crystal & case & theory & remark & silicon 2p3/2 ionisation energy referred to the adsorbate-free surface's vacuum level after calibration against a single measured line [eV] & Si 2p3/2 chemical shift referenced to the substrate's own Si 2p3/2 line [eV] \\
\hline
a-SiO$_{2}$ with OH coverage of 4.1 nm⁻² & Si atom (in C7H9O2Si; bonded to 2 O and C, and to O of the surface) of the adsorbed product of the step O-SiPh(OMe)2* + H2O → O-SiPh(OH)(OMe)* + MeOH (earlier: SiPh(OMe)3 binds at O-H and loses OMe as MeOH), coverage = 0.69/nm2 & HSE06 ΔSCF on r2SCAN+rVV10 geometries & its lab check passed, but had no case like this; one small patch, and a learned potential made the glass; the surface is metastable, as it has a lower form; the product may have lower forms & 108.06 & -0.85 \\
Si(100)-2×1 surface saturated with H–Si–Si–OH dimers, all oriented the same way within a row & surface Si atom (bonded to H and 2 Si, and to F of the adsorbate; 1.5 Å below the adsorbate-free surface's top heavy atom) beside reacted SF6 (split into F4S (with no bond to the surface) and 2 × F (on Si)), coverage = 0.85/nm2 & HSE06 ΔSCF on r2SCAN+rVV10 geometries & its lab check passed, but had no case like this; other products may be lower & 105.08 & 1.39 \\